First-principles data

Calculations on Cu1 Sb1 Te1 (Pnma) with HSE06 (remark: doubtful: it includes the strain energy of another functional's geometry) yield an E_f of -0.14 eV per atom.
With HSE06, we obtain for Ag2 In2 S1 Se2 Te1 (C2) an E_f of -0.51 eV per atom.
With RPA@PBEsol, we obtain for Fe2 Ni5 Pd1 (I4/mmm) (remark: doubtful: it includes the strain energy of another functional's geometry) an E_f of -0.12 eV per atom.
Calculations on Li6 S2 Se1 (I4/mmm) with GGA-PBEsol yield an E_f of -1.31 eV per atom.
With r²SCAN, we obtain for Al1 As1 C2 Nb4 (P-6m2) an E_f of -0.68 eV per atom.
Calculations on Pt7Cu5 (Pmm2) with MACE-MPA-0 (machine-learned potential) yield an E_f of -0.13 eV per atom.
Calculations on Mg1 Pb1 S1 Se1 (P2/m) with MACE-MPA-0 (machine-learned potential) yield an E_f of -0.89 eV per atom.
With r2SCAN+SOC, we obtain for Pt4 Rh1 V5 (P4/mmm) (remark: doubtful: it includes the strain energy of another functional's geometry) an E_f of -0.57 eV per atom.